{"compound": "Zr3Ir2PtZn3", "space_group": "P-62m", "method": "r²SCAN", "Zr 4d orbital occupancy per atom": 3.2, "normalized first moment of the occupied Zr 4d projected density of states about E_F [eV]": -2.62, "Ir 5d orbital occupancy per atom": 8.1, "normalized first moment of the occupied Ir 5d projected density of states about E_F [eV]": -3.08, "Pt 5d orbital occupancy per atom": 9.2, "normalized first moment of the occupied Pt 5d projected density of states about E_F [eV]": -3.59}
{"compound": "MgCuAg2", "space_group": "Fm-3m", "method": "r²SCAN", "Cu 3d orbital occupancy per atom": 9.8, "normalized first moment of the occupied Cu 3d projected density of states about E_F [eV]": -2.56, "Ag 4d orbital occupancy per atom": 9.9, "normalized first moment of the occupied Ag 4d projected density of states about E_F [eV]": -5.31}
{"compound": "Br6In2LaLi", "space_group": "No. 14", "method": "r²SCAN+rVV10", "Br 4p orbital occupancy per atom": 5.4, "bromine 4p band centre (filled states only, valence band top at zero) [eV]": -2.24}
{"compound": "AlHfIrNi", "space_group": "No. 216", "method": "r²SCAN", "Al 3p orbital occupancy per atom": 2.4, "normalized first moment of the occupied Al 3p projected density of states about E_F [eV]": -3.99}
{"compound": "CsAgPb2Cl7", "space_group": "I-4m2", "method": "r²SCAN+rVV10", "Pb 6p orbital occupancy per atom": 1.4, "Cl 3p orbital occupancy per atom": 5.5, "normalized first moment of the occupied Cl 3p projected density of states about E_F [eV]": -2.30}
{"compound": "CaMg2O8P2", "space_group": "No. 147", "method": "r²SCAN", "P 3p orbital occupancy per atom": 1.0, "phosphorus 3p band centre (filled states only, valence band top at zero) [eV]": -4.78, "O 2p orbital occupancy per atom": 5.2, "oxygen 2p band centre (filled states only, valence band top at zero) [eV]": -2.48}
{"compound": "Ba3BrTl", "space_group": "No. 11", "method": "r²SCAN+rVV10", "Ba 5p orbital occupancy per atom": 5.9, "normalized first moment of the occupied Ba 5p projected density of states about E_F [eV]": -14.59, "Tl 6s orbital occupancy per atom": 1.8, "normalized first moment of the occupied Tl 6s projected density of states about E_F [eV]": -6.26, "Tl 6p orbital occupancy per atom": 3.4, "normalized first moment of the occupied Tl 6p projected density of states about E_F [eV]": -0.79}
{"compound": "Ba2Zn17", "space_group": "No. 166", "method": "r²SCAN", "Ba 5p orbital occupancy per atom": 6.0, "normalized first moment of the occupied Ba 5p projected density of states about E_F [eV]": -13.14, "Zn 3d orbital occupancy per atom": 10, "normalized first moment of the occupied Zn 3d projected density of states about E_F [eV]": -7.51}
{"compound": "LaRuB2", "space_group": "Cmcm", "method": "r²SCAN", "B 2p orbital occupancy per atom": 2.4, "normalized first moment of the occupied B 2p projected density of states about E_F [eV]": -4.90}
{"compound": "Br12CuLa7", "space_group": "No. 148", "method": "r²SCAN+rVV10", "La 5d orbital occupancy per atom": 1.9, "normalized first moment of the occupied La 5d projected density of states about E_F [eV]": -2.99, "La 4f orbital occupancy per atom": 0.2, "normalized first moment of the occupied La 4f projected density of states about E_F [eV]": -2.95, "Cu 3d orbital occupancy per atom": 9.5, "normalized first moment of the occupied Cu 3d projected density of states about E_F [eV]": -3.54}
{"compound": "K2SnTe4Zn", "space_group": "No. 121", "method": "r²SCAN+rVV10", "Sn 5p orbital occupancy per atom": 2.3, "Te 5s orbital occupancy per atom": 1.8, "tellurium 5s band centre (filled states only, valence band top at zero) [eV]": -10.37, "Te 5p orbital occupancy per atom": 4.8, "tellurium 5p band centre (filled states only, valence band top at zero) [eV]": -1.67}
{"compound": "In2O5Si", "space_group": "No. 58", "method": "r²SCAN", "O 2p orbital occupancy per atom": 5.0, "oxygen 2p band centre (filled states only, valence band top at zero) [eV]": -2.39}
{"compound": "Ag2Au9Sr3", "space_group": "No. 71", "method": "r²SCAN", "Ag 4d orbital occupancy per atom": 9.9, "normalized first moment of the occupied Ag 4d projected density of states about E_F [eV]": -4.64, "Au 5d orbital occupancy per atom": 9.8, "normalized first moment of the occupied Au 5d projected density of states about E_F [eV]": -4.26}
{"compound": "Ge6La5", "space_group": "No. 65", "method": "r²SCAN", "Ge 4p orbital occupancy per atom": 2.7, "normalized first moment of the occupied Ge 4p projected density of states about E_F [eV]": -2.69}
{"compound": "Ca3Ni6Sn5", "space_group": "No. 71", "method": "r²SCAN", "Ni 3d orbital occupancy per atom": 9.0, "normalized first moment of the occupied Ni 3d projected density of states about E_F [eV]": -1.79, "Sn 5s orbital occupancy per atom": 1.6, "normalized first moment of the occupied Sn 5s projected density of states about E_F [eV]": -7.76, "Sn 5p orbital occupancy per atom": 3.2, "normalized first moment of the occupied Sn 5p projected density of states about E_F [eV]": -3.03}
{"compound": "Ga2Ni9Te", "space_group": "No. 123", "method": "r²SCAN", "Te 5s orbital occupancy per atom": 1.7, "normalized first moment of the occupied Te 5s projected density of states about E_F [eV]": -13.62, "Te 5p orbital occupancy per atom": 4.1, "normalized first moment of the occupied Te 5p projected density of states about E_F [eV]": -6.44}
{"compound": "Ru4Ir5", "space_group": "I4/mmm", "method": "r²SCAN", "Ru 4d orbital occupancy per atom": 7.1, "normalized first moment of the occupied Ru 4d projected density of states about E_F [eV]": -3.30, "Ir 5d orbital occupancy per atom": 7.8, "normalized first moment of the occupied Ir 5d projected density of states about E_F [eV]": -3.83}
{"compound": "K2Mg3H8", "space_group": "C2/m", "method": "r²SCAN", "K 3p orbital occupancy per atom": 6.0, "potassium 3p band centre (filled states only, valence band top at zero) [eV]": -12.58, "H 1s orbital occupancy per atom": 1.7, "hydrogen 1s band centre (filled states only, valence band top at zero) [eV]": -1.39}
{"compound": "Ga6LaMg2", "space_group": "No. 71", "method": "r²SCAN", "Ga 4p orbital occupancy per atom": 2.4, "normalized first moment of the occupied Ga 4p projected density of states about E_F [eV]": -3.11}
{"compound": "orthorhombic MnO3Pr", "method": "r²SCAN+U", "Pr 5d orbital occupancy per atom": 1.2, "normalized first moment of the occupied Pr 5d projected density of states about E_F [eV]": -4.25, "Mn 3d orbital occupancy per atom": 4.9, "normalized first moment of the occupied Mn 3d projected density of states about E_F [eV]": -4.29, "O 2p orbital occupancy per atom": 5.0, "normalized first moment of the occupied O 2p projected density of states about E_F [eV]": -3.79}
{"compound": "InMg2Sn", "space_group": "No. 123", "method": "r²SCAN", "Sn 5p orbital occupancy per atom": 3.4, "normalized first moment of the occupied Sn 5p projected density of states about E_F [eV]": -2.95}
{"compound": "CoF12Ta2", "space_group": "No. 2", "method": "r²SCAN+U+rVV10", "Co 3d orbital occupancy per atom": 7.1, "cobalt 3d band centre (filled states only, valence band top at zero) [eV]": -2.01, "Ta 5d orbital occupancy per atom": 2.0, "tantalum 5d band centre (filled states only, valence band top at zero) [eV]": -5.22, "F 2p orbital occupancy per atom": 5.5, "fluorine 2p band centre (filled states only, valence band top at zero) [eV]": -3.84}
{"compound": "Y6BiSb2Te3", "space_group": "C2/m", "method": "r²SCAN+rVV10", "Y 4d orbital occupancy per atom": 2.1, "Bi 6s orbital occupancy per atom": 1.6, "normalized first moment of the occupied Bi 6s projected density of states about E_F [eV]": -11.58, "Bi 6p orbital occupancy per atom": 3.9, "normalized first moment of the occupied Bi 6p projected density of states about E_F [eV]": -2.95, "Sb 5s orbital occupancy per atom": 1.5}
{"compound": "GeHfMn", "space_group": "No. 139", "method": "r²SCAN", "Hf 5d orbital occupancy per atom": 3.2, "normalized first moment of the occupied Hf 5d projected density of states about E_F [eV]": -2.41, "Mn 3d orbital occupancy per atom": 5.6, "normalized first moment of the occupied Mn 3d projected density of states about E_F [eV]": -3.14, "Ge 4s orbital occupancy per atom": 1.3, "normalized first moment of the occupied Ge 4s projected density of states about E_F [eV]": -9.53}
{"compound": "Al6C3N2", "space_group": "No. 166", "method": "r²SCAN", "Al 3p orbital occupancy per atom": 1.1, "normalized first moment of the occupied Al 3p projected density of states about E_F [eV]": -5.71, "C 2p orbital occupancy per atom": 4.0, "normalized first moment of the occupied C 2p projected density of states about E_F [eV]": -3.61, "N 2p orbital occupancy per atom": 4.5, "normalized first moment of the occupied N 2p projected density of states about E_F [eV]": -5.14}
{"compound": "Au4Sc3", "space_group": "No. 139", "method": "r²SCAN", "Sc 3d orbital occupancy per atom": 1.9, "normalized first moment of the occupied Sc 3d projected density of states about E_F [eV]": -2.08, "Au 5d orbital occupancy per atom": 9.6, "normalized first moment of the occupied Au 5d projected density of states about E_F [eV]": -4.92}
{"compound": "C14H8Cl2N2O2", "space_group": "P21/c", "method": "r²SCAN+rVV10", "C 2p orbital occupancy per atom": 2.6, "carbon 2p band centre (filled states only, valence band top at zero) [eV]": -5.17, "H 1s orbital occupancy per atom": 0.7, "hydrogen 1s band centre (filled states only, valence band top at zero) [eV]": -5.94, "O 2p orbital occupancy per atom": 4.5, "oxygen 2p band centre (filled states only, valence band top at zero) [eV]": -4.48}
{"compound": "HfO3Sn", "space_group": "No. 148", "method": "r²SCAN+rVV10", "O 2p orbital occupancy per atom": 5.0, "oxygen 2p band centre (filled states only, valence band top at zero) [eV]": -3.95}
{"compound": "C28H28CoN2O6", "space_group": "P-1", "method": "r²SCAN+rVV10", "N 2p orbital occupancy per atom": 2.9, "nitrogen 2p band centre (filled states only, valence band top at zero) [eV]": -6.09, "H 1s orbital occupancy per atom": 0.7, "hydrogen 1s band centre (filled states only, valence band top at zero) [eV]": -6.92, "Co 3d orbital occupancy per atom": 7.2, "cobalt 3d band centre (filled states only, valence band top at zero) [eV]": -2.03}
{"compound": "BaRhO3 (barium rhodate)", "space_group": "No. 166", "method": "r²SCAN", "Ba 5p orbital occupancy per atom": 5.9, "normalized first moment of the occupied Ba 5p projected density of states about E_F [eV]": -11.90, "Rh 4d orbital occupancy per atom": 7.0, "normalized first moment of the occupied Rh 4d projected density of states about E_F [eV]": -3.83, "O 2p orbital occupancy per atom": 5.0, "normalized first moment of the occupied O 2p projected density of states about E_F [eV]": -3.56}
{"compound": "La2(CN2)NCl", "space_group": "Cmmm", "method": "r²SCAN", "N 2p orbital occupancy per atom": 3.8, "nitrogen 2p band centre (filled states only, valence band top at zero) [eV]": -3.06, "Cl 3p orbital occupancy per atom": 5.5, "chlorine 3p band centre (filled states only, valence band top at zero) [eV]": -3.80}
{"compound": "Sc2Mg3Ni2", "space_group": "Cmmm", "method": "r²SCAN", "Sc 3d orbital occupancy per atom": 2.0, "normalized first moment of the occupied Sc 3d projected density of states about E_F [eV]": -1.97, "Ni 3d orbital occupancy per atom": 8.9, "normalized first moment of the occupied Ni 3d projected density of states about E_F [eV]": -2.07}